{"formula": "AlCl3 adsorbed on amorphous SiO2 with 4.1 F per nm²", "case": "coverage 0.69 per nm², intact", "xc": "r²SCAN+rVV10", "remark": "one small patch, and a learned potential made the glass; the surface is metastable, as it has a lower form", "net Bader charge on the adsorbate [e]": 0.03, "vacuum level shift on adsorption [eV]": 0.75}
{"formula": "atomic H adsorbed on Ru(0001), with a quarter layer of O in hcp hollows (2×2)", "case": "coverage 0.99 per nm²", "xc": "r²SCAN+rVV10", "net Bader charge on the adsorbate [e]": -0.24, "work function change on adsorption [eV]": 0.03, "magnitude of the adsorbate's Hirshfeld spin moment [μB]": 0.00}